Tl2BiOF5 (I4mm) | r²SCAN (remark: doubtful) | reciprocal of the direction-averaged inverse hole effective mass 1.313 m0
BeMg3S3Se (R3m) | MVS | calculated smallest direct gap 3.873 eV
KSrI3 (Cmcm) | MS-B86bl | formation energy per atom -1.70 eV atom⁻¹
Ga6P2As3Sb (Pmm2), in the In6P2As3Sb lattice | r2SCAN+rVV10 | calculated band-gap energy 0.00 eV
Zr2Cu2Si2AsP (P4mm) | LDA | calculated band-gap energy 0.00 eV
RbAgTiF6 (P312) | BEEF-vdW (remark: without LO-TO splitting) | highest Γ-point phonon frequency 553 cm-1
BaIrBr6 (R-3m) | SCAN | electronic DOS in a window of about ±0.2 eV centered on the Fermi energy 0.795 states/eV per atom
YHfNbO6 (P-31c) | vdW-DF3-opt1 | single-crystal elastic constant C33 168.3 GPa | single-crystal elastic constant C44 81.42 GPa | Poisson's ratio ν_H in the Hill approximation 0.296 | longitudinal sound speed in the polycrystalline material 6.332 km s⁻¹ | transverse wave speed c_T in a polycrystalline solid 3.407 km s⁻¹ | Debye temperature from elastic wave velocities 481.4 K